Calculated properties

| Crystal | Symmetry | Case | Method | Remark | Result |
|---|---|---|---|---|---|
| delta-UO3 | - | uranium-site antimony, in equilibrium with the host's decomposition products | r²SCAN with HSE06 band edges | The perfect crystal gains by a distortion that a defect or a carrier set off in another calculation, so it is probably unstable at 0 K, and these numbers are for the undistorted form | formation energy with Fermi level at valence band top (charge -1) 2.86 eV |
| ordered Sb2Se0.75S2.25(01-1) slab | #2 | terminated by 2 S, with Se beneath, from the bulk band edges | HSE | - | electron affinity 4.54 eV |
| ordered AgTe1.5S0.5(001) slab | #9 | terminated by a half-occupied layer of Te, with Te and S beneath | r²SCAN+rVV10 | - | work function 5.48 eV |
| monoclinic HfO2 | #14 | nitrogen–tin defect pair (N_i–Sn_Hf) | PBE0 | N_i can rearrange into a lower defect | binding energy (positive if they attract) (Sn_Hf(0) + N_i(+3) → Sn_Hf–N_i(+3)) 0.42 eV; binding energy (positive if they attract) (Sn_Hf(0) + N_i(+2) → Sn_Hf–N_i(+2)) 0.12 eV; binding energy (positive if they attract) (Sn_Hf(0) + N_i(+1) → Sn_Hf–N_i(+1)) 0.12 eV; binding energy (positive if they attract) (Sn_Hf(0) + N_i(0) → Sn_Hf–N_i(0)) 0.27 eV; binding energy (positive if they attract) (Sn_Hf(0) + N_i(-1) → Sn_Hf–N_i(-1)) 0.32 eV |
| Y2Sc3Rh2(010) slab | #12 | Y2Sc3Rh2-terminated, with Y2Sc3Rh2 beneath | r²SCAN | - | work function 3.08 eV |
| sillimanite (Al2SiO5) | Pnma | N on O's site, site 8d at 0.22 0.01 0.87 | r²SCAN with HSE06 band edges | further charges may be stable | emission width at 300 K (electron capture at charge 0) 0.85 eV |
| ordered W0.5Mo0.5S2(0001) slab | #187 | S-terminated, with W beneath, from the bulk band edges | HSE | - | ionization energy 5.56 eV |
| Ag2SeO3 | #14 | oxygen-site chlorine, 4e (0.27, 0.53, 0.31), μi from equilibrium with the host's decomposition phases | r²SCAN with HSE06 band edges | - | formation energy with Fermi level in mid gap 1.42 eV |
| HgIn4P4S | R3m | Hg vacancy | r²SCAN+rVV10 with HSE06 band edges | - | transition level above valence band (+2/-1) 0.34 eV; transition level below conduction band (+2/-1) 0.83 eV; transition level above valence band (-1/-2) 0.54 eV; transition level below conduction band (-1/-2) 0.63 eV |
| C1b MnPtSn(110) slab | - | MnPtSn-terminated, with MnPtSn beneath | r²SCAN | - | outer atoms move out from slab middle (Mn) -0.14 Å; outer atoms move out from slab middle (Pt) -0.12 Å; outer atoms move out from slab middle (Sn) 0.07 Å |
| Ca2LaNbO6 | Pc | Li on Ca's site, site 2a at 0.23 0.25 0.75 | DD-RSH-CAM | - | transition level above valence band (+3/+2) 1.65 eV; transition level below conduction band (+3/+2) 4.76 eV; transition level above valence band (+2/+1) 1.94 eV; transition level below conduction band (+2/+1) 4.46 eV; transition level above valence band (+1/-1) 2.09 eV; transition level below conduction band (+1/-1) 4.32 eV |
| Sc3CuO(101) slab | #127 | Sc-terminated, with ScCuO beneath | r²SCAN | - | outer atoms move out from slab middle (Sc) 0.05 Å |
| stannite Cu2CdGeTe4 | - | germanium-site antimony, at the defect's most favorable μ limit | r²SCAN+rVV10 with HSE06 band edges | - | formation energy with Fermi level at valence band top (charge +1) 0.57 eV; formation energy with Fermi level at valence band top (charge 0) 1.05 eV; formation energy with Fermi level at valence band top (charge -1) 1.93 eV |
| ordered BaIn0.5Ga2Al1.5(112) slab | #115 | Al-terminated, with Ga beneath | r²SCAN | - | outer atoms move out from slab middle (Al) -0.21 Å |
| CuPt2S4 | #10 | sulfur-site bromine, Wyck. pos. 2m, x/a = 0.25, y/b = 0, z/c = 0.76 | r²SCAN with HSE06 band edges | - | transition level above valence band (+1/0) 0.87 eV; transition level below conduction band (+1/0) 0.03 eV |
| GaV2O6 | #8 | - | r²SCAN+U | - | nearest neighbours (V–O) 1.66 Å; nearest neighbours (Ga–O) 1.88 Å |
| Sc2Te3 | #70 | self-trapped electron | r²SCAN+rVV10 | no self-trapped carrier was found | trapping energy 0.00 eV |
| C7H7NO5U(001) slab | #2 | terminated by 2 H, with H beneath, from the bulk band edges | HSE | - | ionization energy 6.56 eV |
| Ag2ZnSiTe4 | I-4 | Te vacancy | r²SCAN+rVV10 with HSE06 band edges | further charges may be stable | zero phonon line (hole capture at charge -1) 0.98 eV; relaxation energy (hole capture at charge -1) 0.46 eV; emission peak if radiative (hole capture at charge -1) 0.53 eV; emission width at 300 K (hole capture at charge -1) 0.36 eV |
| GaCrSnO6 | #102 | - | r²SCAN+U | - | magnetisation 0.12 T; spin polarisation at Fermi level 100 % |
| Sr3GaN3 | #176 | gallium-site manganese | HSE | further charges may be stable | transition level above valence band (+2/+1) 0.88 eV; transition level below conduction band (+2/+1) 0.54 eV |
| Ag2CdSiTe2Se2 | C2 | (110) surface, ending in half a plane of Cd over Se, from the bulk band edges | r²SCAN+rVV10 | - | electron affinity 4.63 eV |
| GaAlO3 | #155 | gallium antisite on the aluminum site, at the defect's most favorable μ limit | r²SCAN with HSE06 band edges | - | formation energy with Fermi level at valence band top (charge 0) 0.16 eV |
| ScZr2Ni4Si4(001) slab | #71 | ScSi2-terminated, with Zr beneath and, on the other side, Zr-terminated, with 2 Ni beneath | r²SCAN | - | mean surface energy 1.99 J/m²; mean tensile surface stress averaged over directions 2.2 N/m |
| rhombohedral BiI3 | #148 | iodine-site selenium | r²SCAN+rVV10 with HSE06 band edges | - | emission width at 300 K (electron capture at charge 0) 0.42 eV |
| C8H8BF2LiN2O4 | P21/m | (110) surface, ending in F over H (out of CH2), BO (out of BOF), F (out of NF), C, H, COH (out of COH3), CO (out of COH) and C2H, from the bulk band edges | r²SCAN+rVV10 | - | electron affinity 3.77 eV |
| ordered Mg0.5Hg0.5Te | #122 | tellurium antisite on the mercury site | HSE | - | transition level above valence band (+2/+1) 0.35 eV; transition level below conduction band (+2/+1) 1.28 eV; transition level above valence band (+1/0) 0.51 eV; transition level below conduction band (+1/0) 1.13 eV; transition level above valence band (0/-2) 1.34 eV; transition level below conduction band (0/-2) 0.30 eV |
| wurtzite GaN | #186 | lithium–beryllium defect pair (Li_Ga–Be_Ga) | r²SCAN | - | lowest energy found relative to the nearest pair (charge -3, 4.5 Å apart) -0.31 eV |
| CuGa2AsSe2 | I-4m2 | Si on Ga's site | DD-RSH-CAM | - | transition level above valence band (+1/0) 1.19 eV; transition level below conduction band (+1/0) 0.00 eV |
| Fe2Pd3Au | P4/mmm | (100) surface, ending in 3 Pd over Fe2Au | r²SCAN | - | work function 4.30 eV |
| α-Ti2Se(100) slab | - | Se-terminated, with TiSe beneath | r²SCAN | - | tensile surface stress averaged over directions 0.8 N/m |
| molybdenite (MoS2) | #194 | hydrogen–fluorine defect pair (H_i–F_S) | HSE | shallow levels aren't counted | highest stable charge 2 e; lowest stable charge -1 e |